Formula & Case & Method & Average dynamical charge of Eu, Born (transverse) [e] & Average dynamical charge of Hf, Born (transverse) [e] & Average dynamical charge of Zr, Born (transverse) [e] & Average dynamical charge of O, Born (transverse) [e] \\
\hline
Eu-substituted polar orthorhombic Hf0.5Zr0.5O2 with Eu on 6.25% of cation sites and 1.56% of the O sites vacant to compensate it & zero external stress, random alloy modelled by one Hf15Zr15Eu2O63 SQS & r²SCAN+rVV10 & 4.07 & 5.22 & 5.29 & -2.63 \\